Q: What does optB88-vdW give for the (001) face of Mo (9.5 Å film) (remark: doubtful: it includes the strain energy of another functional's geometry)?
A: The γ_surf is 3.28 J/m².
As measured, Mo (bcc, Im-3m) has a mean surface energy of 2.2 J/m².

Task: estimate the PET-OMat-S (machine-learned potential) result for the (112̄0) face of CrCuAsBr [R3m] (3.7 Å film).
Answer: γ_surf 0.12 J/m²